Computed values

Crystal; Symmetry; System; Theory; Remark; Formation energy [eV]
Ir2Ca2GeSi; P4mm, no. 99; neutral Ir vacancy (V_Ir), 24 atoms per supercell, pure elements as reference; PBEsol; -; 1.94
AuLaSrSTe2; Cmcm, no. 63; neutral S vacancy (V_S), 36 atoms per supercell, pure elements as reference; PET-OMat-S+D3(BJ) (machine-learned potential); -; 2.78
rocksalt indium monotelluride; -; neutral In vacancy (V_In), supercell of 32 atoms, under indium-rich conditions; r2SCAN; -; 0.38
Zn4Mg6Ba; P-6m2, no. 187; neutral Zn vacancy (V_Zn) (8-fold site), 33 atoms per supercell, pure elements as reference; PBEsol; -; 1.07
BaZrP2; R-3m; neutral Zr vacancy, 28-atom cell, from the pure elements; r2SCAN; -; 7.68
Fe3Zr2Ge; P6_3/mmc, no. 194; neutral Zr-on-Fe antisite (Zr_Fe), 36 atoms per supercell, pure elements as reference; r²SCAN+rVV10; doubtful: it includes the strain energy of another functional's geometry; 1.48
MgRu2Sn2; P4/mbm; neutral Mg-on-Ru antisite, 30-atom cell, from the pure elements; r2SCAN; -; 0.99
Pt6Ca2Si3; P31m, no. 157; neutral Ca vacancy (V_Ca), 33 atoms per supercell, pure elements as reference; HSE06; doubtful: it includes the strain energy of another functional's geometry; 3.90
GaPtZr; P6_3/mmc, no. 194; neutral Zr-on-Pt antisite (Zr_Pt), 36 atoms per supercell, pure elements as reference; r2SCAN; doubtful; 2.34
LuFr3F6; I4/m, no. 87; neutral F vacancy (V_F) (6-fold site), 30 atoms per supercell, pure elements as reference; r²SCAN+D3(BJ); doubtful: it includes the strain energy of another functional's geometry; 6.69
Sn5TeSe5; P-1, no. 2; neutral Se-on-Sn antisite (Se_Sn) (site 1 of 3), 33 atoms per supercell, pure elements as reference; optB88-vdW; doubtful: it includes the strain energy of another functional's geometry; 1.14
Sc4Y5Mg; P4/mmm, no. 123; neutral Y vacancy (V_Y) (site 3 of 3), 40 atoms per supercell, pure elements as reference; r2SCAN; doubtful: it includes the strain energy of another functional's geometry; 1.85
CaFeGaO4; Cmcm; neutral Li interstitial, 28-atom cell, from the pure elements; PBEsol; -; -1.04
Al4GaB3N8; Cm, no. 8; neutral N vacancy (V_N) (site 2 of 8), 32 atoms per supercell, pure elements as reference; PET-OMat-S (machine-learned potential); -; 4.00
Al3Nb12Ti; Pmmm, no. 47; neutral Nb vacancy (V_Nb) (site 2 of 5), 32 atoms per supercell, pure elements as reference; PBEsol; -; 2.31
PtCoFe14; Pm-3m, no. 221; neutral Fe vacancy (V_Fe) (site 2 of 3), 32 atoms per supercell, pure elements as reference; PBEsol; -; 2.26
La2CuZnSi2; P-6m2; neutral Si vacancy (next to 3 Zn), 24-atom cell, from the pure elements; TM; doubtful: it includes the strain energy of another functional's geometry; 2.67
ZnHgCdTe3; P3m1, no. 156; neutral Te vacancy (V_Te) (site 1 of 6), 36 atoms per supercell, pure elements as reference; PBEsol; -; 1.86
GaB4P4Sb; I-4, no. 82; neutral Ga-on-Sb antisite (Ga_Sb), 40 atoms per supercell, pure elements as reference; PET-OMat-S (machine-learned potential); -; 0.83
Fe9Y2La; R-3m, no. 166; neutral Y vacancy (V_Y), 36 atoms per supercell, pure elements as reference; HSE06; doubtful: it includes the strain energy of another functional's geometry; 1.61
B7P4AsSb2; Cm, no. 8; neutral B vacancy (V_B) (site 5 of 7), 28 atoms per supercell, pure elements as reference; HSE06; doubtful: it includes the strain energy of another functional's geometry; 2.24
Cd4Zn3S6Se; R3m; neutral S vacancy (site 5 of 6), 42-atom cell, from the pure elements; PET-OMat-S (machine-learned potential); -; 3.58
Al2Y6N; Fm-3m, no. 225; neutral H in an interstitial position (H_i), 36 atoms per supercell, pure elements as reference; HSE06; doubtful: it includes the strain energy of another functional's geometry; -0.75
Y5RuIn4; P4/mmm; neutral In vacancy (12-fold site), 40-atom cell, from the pure elements; r2SCAN; -; 1.69